NdBN2 (R-3c): calculated and measured properties

### Density
| source | value | notes |
|---|---|---|
| DFT-r2SCAN | 6.18 g/cm³ | calculated |
| lab | 6.24 g/cm³ | rhombohedral, calculated from X-ray cell |